Calculated properties

compound  symmetry  system  functional  remark  result
MgCo2B2  I4/mmm  (100) surface, 5.1 Å film  AM05  -  density of states N(E) averaged over approximately EF ± 0.2 eV 0.499 states/eV per atom
tetragonal YPd7Si2(100) surface  I4/mmm  slab thickness = 4.0 Å  r²SCAN+D3(BJ)  -  calculated energy gap 0.00 eV
TiNbF6  Fm-3m  -  r2SCAN  doubtful: two programs disagree under PBEsol  maximum local spin moment 1.214 μB
InAl3As2Sb2  R3m  (11-20) surface, 8.5 Å film  LDA  -  electron affinity χ 4.17 eV
Hf2Zr2C3O  R-3m  N substituting for O, 1 in 4  HSEsol  -  density of states N(E) averaged over approximately EF ± 0.4 eV 0.232 states/eV per atom
tetragonal ScAg8(110) surface  I4/mmm  slab thickness = 18.3 Å  HISS  -  density of states N(E) averaged over approximately EF ± 0.2 eV 0.361 states/eV per atom
triclinic Mo2RuTe4(010) surface  P-1  slab thickness = 13.9 Å  PBEsol  -  electron affinity χ 4.37 eV
YZn2Ga2  I4/mmm  (100) surface, 8.1 Å film  vdW-DF3-opt2  doubtful: it includes the strain energy of another functional's geometry  surface energy 1.15 J/m²
hexagonal NbSe2  P63/mmc  Y incorporated on the Nb sublattice (YNb) (site 2 of 2), site fraction 1/12  r²SCAN+D3(BJ)-ATM  -  substitution energy E_sub -0.76 eV
CoNiInSb  P21  (100) surface, 14.6 Å film  vdW-DF2  -  workfunction 4.64 eV
Ti2W3  R-3m  (0001) surface, 13.7 Å film  EAM (force field)  -  surface energy 1.83 J/m²
monoclinic La6CN2O3  C2/m  neutral La interstitial (La_i), 36 atoms per supercell, pure elements as reference  r²SCAN+D3(BJ)  -  defect formation energy 5.70 eV
Y6Pd3In22Sn2  P2  middle pair  HSE06  -  density of states N(E) averaged over approximately EF ± 0.4 eV 0.337 states/eV per atom
cubic HfPtCuIn  F-43m  -  PBEsol  -  formation energy per atom -0.57 eV atom⁻¹
Sc5AuCu4  P4/mmm  (110) surface, 9.2 Å film  r2SCAN  -  workfunction 3.59 eV
monoclinic In2Ga4BP7  Cm  Si incorporated on the In sublattice (SiIn) (site 2 of 2), site fraction 1/4  PBEsol  doubtful: it relaxed to a cell whose proportions differ from the given one's by over 8%  substitution energy E_sub 0.43 eV